Calculated properties

Formula  Space group  System  Method  Remark  Result
orthorhombic Y2BiSbO8  No. 65  neutral Bi_Y, 24-atom cell, chemical potentials of the pure elements  HSE06  doubtful: it includes the strain energy of another functional's geometry  defect formation energy 7.1 eV
YCd2BiO6  R3  neutral Cd vacancy (site 1 of 2), 40-atom cell  mBJ  -  calculated widest band gap in the vicinity of the Fermi level 1.691 eV; calculated energy gap between occupied and unoccupied states 0.079 eV
Mo3S2Se3Te  Cm  sheet, 1 layer  rev-vdW-DF2  doubtful  direction-averaged hole mass mh (harmonic mean) 9.109 m_e
NaCl-type neptunium mononitride(001) surface  -  4.8 Å thick film  PBEsol+SOC  -  total magnetic moment per atom 1.7 μ_B/atom
monoclinic Ta6W5Al  No. 12  Zr_W (site 3 of 3), sublattice concentration 1/10  PBEsol  -  DOS within ~0.4 eV of EF 0.730 states/eV per atom
orthorhombic strontium selenite (SrSeO3)  No. 62  -  PBEsol  -  calculated band gap Eg 3.8 eV
triclinic Pd4Au7  No. 2  -  OFR2  -  DOS within ~0.4 eV of EF 0.475 states/eV per atom
trigonal In2GaAl3Sb6  No. 156  neutral v_In (site 2 of 2), 36-atom host supercell  r²SCAN  -  average nearest-neighbor outward relaxation at the defect site -0.404 angstrom; maximum displacement of a host atom from its unrelaxed position 0.493 angstrom
L12 Pt3Ag(311) surface  No. 221  3.6 Å thick film  PBEsol  doubtful  DOS within ~0.2 eV of EF 1.330 states/eV per atom
rhombohedral GST-124 (GeSb2Te4)  No. 160  Ru_Sb (site 2 of 2), sublattice concentration 1/8  MGGAC  doubtful  total magnetization of the cell 0.338 μ_B; highest spin moment of any atom 0.058 μ_B
orthorhombic Ti2NbSn(001) surface  No. 63  7.1 Å thick film  r²SCAN  -  average nearest-neighbor distance ⟨dNN⟩ 2.767 angstrom; slab thickness d between the centres of the outermost atoms 5.228 angstrom; shortest interatomic distance 2.722 angstrom
K2CdGeSe4  I-42m  (001) surface, 16.9 Å film  LDA  -  work function 5.3 eV
tetragonal TiVC(110) surface  No. 122  9.7 Å thick film  PBEsol  -  DOS within ~0.2 eV of EF 0.946 states/eV per atom
monoclinic CoCu3Ni  No. 8  -  r²SCAN  -  polycrystalline shear wave velocity 2.596 km/s; ΘD (elastic) 387.6 K
2H-niobium(IV) selenide  -  N_Se, sublattice concentration 1/16  rVV10  doubtful: the cells may differ in a second way, such as a distortion that only some of them made, so their differences needn't come from the stated change  DOS within ~0.4 eV of EF 0.708 states/eV per atom
MnPtCu2  I4/mmm  -  PBEsol+DMFT  -  largest screened d-shell local moment in the paramagnetic phase 3.787 μ_B; highest instantaneous on-site magnetic moment of the d electrons 3.900 μ_B